Calculated properties

Task: estimate the LAK on r2SCAN geometries result for an O atom (bonded to 2 In and 2 Zn; to 2 In and 1 Zn without the defect; 3.00 Å from the defect) at an O vacancy holding two H (charge +2; as one H on metal and a hydroxyl; the missing O was bonded to 1 In, 1 Ga and 1 Zn; nearest metals Ga at 1.7 Å, In at 2.3 Å, Zn at 2.4 Å, In at 3.3 Å and Zn at 3.4 Å) in amorphous mixed oxide of indium, gallium and zinc in the atomic proportions 2:1:2 (remark: such values missed their lab check; a learned potential made the glass; the sign means little, as η is near 1).
Answer: C_Q(¹⁷O) -1.84 MHz

Q: What does transition-state theory on ωB97M-V//r2SCAN+rVV10 with a CCSD(T) cluster correction give for the reaction O-H* + ZnEt2 → O-ZnEt* + C2H6 (first ligand exchange) on Si0.5Ge0.5(100), with OH on each dimer's Si and H on its Ge, on alternate sides of the row (slab model with a 1.22 nm² lateral cell) (remark: r2SCAN+rVV10 missed its lab check on barriers; one random arrangement of the alloy)?
A: The lg(r/s⁻¹) per free surface site, gas → TS, 1 Torr, 100 °C is -1.2, the lg(r/s⁻¹) per free surface site, gas → TS, 1 Torr, 200 °C is -1.0, the lg(r/s⁻¹) per free surface site, gas → TS, 1 Torr, 300 °C is -0.8, the lg(r/s⁻¹) per free surface site, gas → TS, 1 Torr, 400 °C is -0.7, the log10 of the rate coefficient in s⁻¹ for crossing the barrier out of the adsorbed state at 100 °C is 1.3 and the log10 of the rate coefficient in s⁻¹ for crossing the barrier out of the adsorbed state at 200 °C is 3.7.

Task: estimate the rev-vdW-DF2 result for the splitting of surface-bound CH3CH2CH into surface-bound CH3CH2C and one hydrogen adatom on the molybdenum/silicon-terminated (110) face of tetragonal MoSi2 (remark: not checked against measurements).
Answer: ΔEr (each adsorbed species calculated separately) -0.35 eV

Q: What does r2SCAN with semicore states give for an In atom (bonded to 5 O at 2.08 to 2.27 Å) in amorphous mixed oxide of indium, gallium and zinc in the atomic proportions 2:3:1 (undefected host, quenched structure no. 7) (remark: such values missed their lab check, which had only other elements; a learned potential made the glass)?
A: The ¹¹⁵In quadrupole coupling C_Q (eQV_zz/h) is 353 MHz.

Q: What does rev-vdW-DF2 give for the elementary step H2* → 2 H* on the Si-terminated (112) surface of tetragonal WSi2 bearing 9.6 preadsorbed N per nm² (slab area 1.24 × 10⁻¹⁴ cm² per cell) (remark: this method missed its lab check on clean surfaces' barriers; the layer has a lower arrangement that the search missed; the surface itself rearranges; counts from the reactant's rearranged layer; the top may be too high, as its layer is in a higher form than the reactant's; may include a further rebuilding of the surface)?
A: The transition-state level on the energy profile, with the gas-phase reactant as zero is 1.12 eV and the change in apparent activation energy relative to the clean surface, both measured from the gas phase is 0.53 eV.

Task: estimate the harmonic transition-state theory on r2SCAN+rVV10//rev-vdW-DF2 result for the loss of one Cl atom from adsorbed SiCl2I2 to the Co/Si-terminated CoSi2(110) surface, leaving SiClI2* and Cl* (remark: the same calculation in rev-vdW-DF2 missed its lab check on barriers).
Answer: log10 of the rate constant of the forward reaction in s⁻¹ at 200 °C 5.2, log10 of the rate constant of the forward reaction in s⁻¹ at 300 °C 6.7, log10 of the rate constant of the forward reaction in s⁻¹ at 400 °C 7.7, log10 kb (s⁻¹ per site, unit coverages) at 300 °C -4.9 and log10 of the probability of reaction per surface impingement from the gas at 300 °C -1.7

Task: estimate the optB88-vdW//rev-vdW-DF2 result for an adlayer of EtCp on Al/Ru-terminated RuAl(110) (1.77 nm² cell) (remark: not checked against measurements).
Answer: average formation energy per adsorbate with respect to CH4 and H2 gases, 0.6 adsorbates/nm² 5.30 eV, average formation energy per adsorbate with respect to CH4 and H2 gases, 1.1 adsorbates/nm² 5.29 eV, average formation energy per adsorbate with respect to CH4 and H2 gases, 1.7 adsorbates/nm² 5.29 eV, average formation energy per adsorbate with respect to CH4 and H2 gases, 2.3 adsorbates/nm² 5.40 eV, average formation energy per adsorbate with respect to CH4 and H2 gases, 2.8 adsorbates/nm² 5.66 eV and average formation energy per adsorbate with respect to CH4 and H2 gases, 3.9 adsorbates/nm² 6.04 eV

Q: What does r2SCAN give for Mo(i) in bromellite (beryllium oxide) (at the lowest point of the migration energy curve) (remark: not checked against measurements)?
A: The relaxation volume in charge state +2 with the Fermi level at the valence band maximum is 24.1 Å^3 and the relaxation volume of the defect with charge +2, electron chemical potential at the CBM is 39.9 Å^3.

Q: What does DD-r2SCAN give for a nearest-neighbor Ta(Hf)–C(O) pair in ordered Hf0.5Zr0.5O2 in Pc (ordered phase of the alloy, minimum-energy defect configuration at each q) (remark: its two charges lie on unlike sites or axes; not checked against measurements)?
A: The (3+/1-) charge transition level above the VBM is 3.18 eV, the pressure dependence of the (+3/-1) level above EV, d(ET − EV)/dP is -1 meV/GPa and the pressure coefficient of EC − ε(+3/-1) is 15 meV/GPa.

Q: What does r2SCAN give for an O atom (bonded to 1 Ga and 2 Zn; 1.69 Å from the defect) at interstitial H (charge +1; as a hydroxyl; nearest metals Zn at 2.2 Å, Zn at 2.5 Å, Ga at 2.7 Å, Zn at 2.7 Å and Ga at 2.8 Å) in non-crystalline Ga-Zn oxide of metal composition Ga:Zn = 1:1 (remark: not checked against measurements; a learned potential made the glass; includes a lasting rearrangement of the glass; without the cell's charged background, about 0.2 eV higher per unit of positive charge; with the core hole its sign may differ)?
A: The initial-state O 1s core-level shift (CLS) from the mean O binding energy in the defect-free film is 0.29 eV and the initial-state chemical shift of the O 1s XPS binding energy from the same atom's defect-free value is 0.79 eV.

Task: estimate the r2SCAN result for an ordered alloy with Ni substituting for 1 of 16 Mo atoms in Mo (molybdenum) in Im-3m (uncharged Mo15Ni ordered cell, symmetry Pm-3m).
Answer: average lattice constant a (per host unit cell) 3.134 Å

Task: estimate the PBEsol result for the band of the O-H stretch of weakly hydrogen-bonded OH bonded to Si (2 modes per cell) at the reacting site after the step Ta-O-H* + HfCl4 → Ta-O-HfCl3* + HCl (earlier: TaCl5 binds at O-H and loses Cl as HCl, then H2O replaces the grafted group's Cl with OH, releasing HCl (four times)) on α-cristobalite SiO2(101) with 4.9 single silanols per nm² (1.6 nm² cell) (remark: not checked against measurements; the product may have lower forms; rough, from few k-points).
Answer: infrared intensity per cell, sum of the two in-plane polarizations 860 km/mol

Task: estimate the PBEsol on HSE06 geometries result for a nearest-neighbor v(Ga)–Hf(Ga) pair in β-gallium oxide in C2/m (charge 0, spin 1, on the Ga site with 4 O at a mean 1.84 Å and the Ga site with 4 O at a mean 1.84 Å, about C2h symmetry).
Answer: total spin population on the Ga atoms -0.03 electrons, total spin population on the Hf atoms 0.00 electrons and total spin population on the O atoms 2.03 electrons

Task: estimate the TASK result for a near-interface Ga dangling bond (three N neighbours) with an extra F, Si3N4 on polar-face GaN (0.6 Å deep in GaN, interface 1, Ga-face (0001) GaN/Si3N4) (remark: one site in one model; shallow levels aren't counted; a lower structure may be missing; the passivant also bonds to other atoms; the carrier is trapped on other atoms nearby).
Answer: stable charge state at the VBM of GaN 2 e and charge state with the lowest formation energy for EF at the CBM of GaN 0.00 e

Task: estimate the r2SCAN result for a Zn atom (bonded to 4 O; 3.84 Å from the defect) at an O vacancy (charge +2; the missing O was bonded to 1 In, 1 Ga and 1 Zn; nearest metals Ga at 2.4 Å, In at 2.5 Å, Zn at 2.6 Å, Ga at 2.8 Å and Zn at 3.3 Å) in amorphous InGaZnO4 of low density (5.24 g/cm³) (remark: not checked against measurements; a learned potential made the glass; without the cell's charged background, about 0.2 eV higher per unit of positive charge; with the core hole its sign may differ).
Answer: initial-state Zn 1s core-level shift (CLS) from the mean Zn binding energy in the defect-free film 0.37 eV and initial-state chemical shift of the Zn 1s XPS binding energy from the same atom's defect-free value 0.15 eV

Task: estimate the TASK result for interstitial H near the interface of Si2N2O on Si(001) (0.8 Å into the amorphous Si2N2O from interface 1, bonded to 1 Si at charge +1, bonded to 1 Si at charge -1) (remark: one site in one model; includes a wider rearrangement of the stack; the same calculation in HSE06 missed its lab check).
Answer: effective correlation energy U_eff at charge state 0 0.15 eV

Q: What does rev-vdW-DF2//r2SCAN+rVV10 give for the reaction Hf* + 4 F* + 2 HNMe2(g) → Hf vacancy + HfF2(NMe2)2(g) + 2 HF(g) at a top Hf atom (originally bonded to 6 F) on HfOF2 in amorphous form (periodic surface cell, 1.39 nm² in area) (remark: r2SCAN+rVV10 missed its lab check on which materials etch; one site of one small amorphous model)?
A: The overall ΔE per removed atom is 4.42 eV.

Task: estimate the rev-vdW-DF2 on r2SCAN+rVV10 geometries result for the reaction Si-CH3 + CH3OH → Si-OCH3 + CH4 of one molecule with one Si-CH3 bond in organosilicate glass (SiCOH) with one methyl group to three Si (modelled as Si30C10O55H30) (at one 1.83 Å bond picked for a low product, with the attacked Si bonded to 3 O and 1 C, and the leaving C to 3 H and 1 Si at angles of 110°, 111° and 112° to the bond) (remark: barely checked against measurements; the glass is a bond-switching model; probably about 0.2 eV too low, to judge by coupled cluster on molecules).
Answer: ETS (vs. free gas + empty glass) 1.85 eV and E_act with respect to the molecule's most favorable state next to the bond 2.22 eV

Q: What does HSE06 on r2SCAN+rVV10 geometries give for wurtzite GaN alloyed with Be and Zr at 8.33% and 8.33% of the cation sites, respectively (0 GPa, Ga40Be4Zr4N48 quasirandom supercell, single configuration) (remark: this method missed its lab check)?
A: The calculated band gap Eg (counting any defect levels) is 3.24 eV.

Task: estimate the r2SCAN result for an O atom (bonded to 2 In and 2 Zn; 3.69 Å from the defect) at an O vacancy holding one H (charge -1; as H on metal; the missing O was bonded to 3 In and 1 Ga; nearest metals In at 2.2 Å, In at 2.6 Å, Ga at 2.7 Å, In at 2.8 Å and In at 3.3 Å) in amorphous mixed oxide of indium, gallium and zinc in the atomic proportions 5:1:6 (remark: such values missed their lab check; a learned potential made the glass; it may ionize in a larger cell; metals trap two of the electrons, and in HSE06 such forms are almost never as stable as charge +1).
Answer: C_Q(¹⁷O) 1.57 MHz and EFG asymmetry parameter η 0.55

Q: What does r2SCAN+rVV10 give for Sb_4/InP(110) (clean surface) (minimum-energy surface-parallel geometry)?
A: The closest Sb···Sb contact within the cluster is 2.90 Å, the closest contact with a surface P atom is 2.53 Å, the Bader net charge on the supported cluster (positive = electron-deficient) is 0.24 e, the ms of the cluster (Hirshfeld, net) is 0.0 μB and the adhesion energy of the cluster to the support, without cluster relaxation energy (positive = attractive) is 5.73 eV.

Q: What does r2SCAN give for Ir(i) in sapphire (alumina) (charge +3, atom: O with 3 Al at 1.85 to 2.10 Å and 1 Ir at 1.98 Å, 2.0 Å from the defect) (remark: metastable, as the same atoms form a lower defect)?
A: The ground-state Bader charge of O is -1.41 e and the shift in the QTAIM atomic charge of O from its value in the defect-free crystal is 0.26 e.

Task: estimate the r2SCAN ΔSCF result for a Zn atom (with a share of the trapped electrons; neighbours O at 1.95, 1.97 and 2.07 Å; nearest metal Zn at 2.48 Å; 1.73 Å from the defect) at an O vacancy (charge 0; the missing O was bonded to 4 Zn; nearest metals Zn at 1.4 Å, Zn at 1.4 Å, Zn at 1.7 Å, Zn at 3.1 Å and Zn at 3.4 Å) in non-crystalline Ga-Zn oxide of metal composition Ga:Zn = 1:2 (remark: not checked against measurements; a learned potential made the glass).
Answer: ΔEB(Zn 2p) with respect to the pristine-film Zn average -0.02 eV

Task: estimate the r2SCAN on HSE06 geometries result for a nearest-neighbor Ta(Hf)–Sr(Hf) pair in monoclinic hafnium oxide (charge -2, spin 1/2, about C1 symmetry, nucleus: O with 3 Hf at 2.06 to 2.33 Å and 1 Ta at 2.29 Å, 2.29 Å from the atom with the most spin) (remark: in a test radical the isotropic part was over 25% off the all-electron value).
Answer: isotropic hyperfine interaction with the oxygen-17 nucleus -3.52 MHz and electron–nuclear dipolar coupling constant T for ¹⁷O (A∥ = A_iso + 2T) -3.37 MHz

Task: estimate the r2SCAN result for Co segregated to the coincidence interface between Cu(111) and Al-terminated wurtzite AlN(0001) (areal solute density 1/0.72 nm⁻², commensurate 13:9 surface cells, θ = 13.9°, ε(AlN) = -2.2%, -2.2%) (remark: not checked against measurements; an idealized interface, with no sites tried inside the AlN; the host has moments that may be an artifact; the conductor would break within itself first).
Answer: surface segregation energy, substitutional solute in bulk Cu to the Cu fracture surface, negative if bound 0.01 eV

Q: What does ωB97M-V/SMD//B3LYP-D4 give for the second transition state in the aqueous cleavage of the Si-H bond of Si(SiH3)3-H (a cluster model of silicon) by F⁻ (2 further explicit waters, etchant at 1 mol/L, associative path; at this point: Si-H breaks and H transfer)?
A: The Wiberg bond index (WBI) for the Si-H bond to the departing group is 0.05, the IAO atomic charge at the Si centre is 0.51 e and the net atomic charge of the leaving H from IAO population analysis is -0.14 e.

Q: What does PBE0-D3(BJ)/SMD//B3LYP-D4 give for the aqueous cleavage of the Si-N bond of SiH(OH)2-NHSiH3 (a cluster model of silicon nitride) by OH⁻ with N(CH3)4⁺ (3 further explicit waters, etchant at 1 mol/L, its parts already together, associative path) (remark: this method missed its lab check)?
A: The relative Gibbs energy of the pre-reactive complex (25 °C, separated reactants as zero) is -22.2 kJ/mol, the ΔG_TS1 relative to the sum of the isolated reactants (Si–O bond making, T = 25 °C) is 34.7 kJ/mol, the free energy ΔG of the reaction intermediate referenced to infinitely separated reactants (adduct, 25 °C) is 4.1 kJ/mol, the relative Gibbs energy of TS2 at 25 °C (Si-N cleavage and 2 H transfers, separated reactants set to zero) is 36.7 kJ/mol and the Gibbs free energy of the product complex relative to the separated reactants at 25 °C is -42.8 kJ/mol.

Task: estimate the rev-vdW-DF2 result for the reaction Ni(Me-amd)2* → Ni(CH3NC(CH3)NCH2)(Me-amd)* + H* on Al-terminated Ni2Al3(10-11) (Me-amd: N,N'-dimethylacetamidinate) (remark: the barrier may be too low, as DFT didn't follow the whole path).
Answer: TS C···H distance (bond cleavage) 2.14 Å, TS imaginary mode frequency with a frozen slab (absolute value) 162 cm⁻¹, q_Bader(ads) at the TS -2.83 e and ΔE_ZPE‡ for the forward reaction -0.17 eV

Q: What does r2SCAN give for the Σ9 (114) twin boundary in B20 CoSi (remark: not checked against measurements; r2SCAN probably overstates its magnetism)?
A: The reversible work of separation into plain, relaxed crystal faces is 3.08 J/m².

Q: What does HSE06 give for a nearest-neighbor v(Ga)–O(P) pair in GaP (gallium phosphide) (charge -1, spin 1/2, about C1 symmetry, nucleus: P with 4 Ga at 2.36 to 2.41 Å, 7.44 Å from the atom with the most spin) (remark: the isotropic part lacks core polarization)?
A: The isotropic ³¹P hyperfine coupling constant is 29.6 MHz and the dipolar ³¹P hyperfine coupling T (A∥ = A_iso + 2T) is 12.7 MHz.

Task: estimate the transition-state theory on r2SCAN+rVV10 result for a single Ag adatom on monolayer WS2 under 3% of biaxial tension (remark: this method missed its lab check on barriers; only a scale, as the barrier is under 3 kT).
Answer: Γ_hop per path in the easiest direction at 25 °C 7.1e+10 s⁻¹, Γ_hop per path in the easiest direction at 100 °C 1.2e+11 s⁻¹, Γ_hop per path in the easiest direction at 250 °C 2.1e+11 s⁻¹ and Γ_hop per path in the easiest direction at 400 °C 2.8e+11 s⁻¹

Q: What does RPBE//rev-vdW-DF2 give for CCF3* on Rh(100) (remark: the same calculation in rev-vdW-DF2 missed its lab check)?
A: The formation energy relative to CH4(g), HF(g) and H2(g) is 3.85 eV.